Computed values

Within r2SCAN meta-GGA, the C<sub>Al</sub> defect in alpha-alumina in R-3c (net spin moment: 0 μB for charge -1, 1 μB for charge -2, metastable defect configuration for charge -1) (remark: it has rearranged away from the named sites; one charge is never the lowest (negative U)) is found to have a mass-weighted lattice relaxation ΔQ between the -1 and -2 charge states of 6.12 amu^½ Å and a largest atom displacement on changing charge state, -1/-2 of 0.95 angstrom.